First-principles data

Compound & Symmetry & System & Functional & Electron affinity [eV] \\
\hline
HfS2Cl2 & C2/m & sheet, 1 layer & MS2 & 4.3 \\